Calculated properties

r2SCAN predicts that a complex of one oxygen vacancy and 2 hydrogen atoms near the interface of Al2O3 on Al0.25Ga0.75N(0001) (0.8 Å deep in a-Al2O3 on Ga-face Al0.25Ga0.75N (0001), interface 1) (remark: one site in one model; a nearby site is lower; a lower state of another sort isn't counted; a lower structure may be missing; not checked against measurements) has a binding energy (positive if bound) relative to 2 separate atoms of interstitial H 4.8 Å into the amorphous Al2O3 (Fermi level at mid-gap of Al0.25Ga0.75N) of -0.98 eV.